Computed values

According to r²SCAN-D4//ωB97X-D3(BJ), the gas-phase dissociation SnMe3(NEt2) → SnMe3 + NEt2 (remark: not checked against measurements) has a bond dissociation energy at 0 K of 2.39 eV.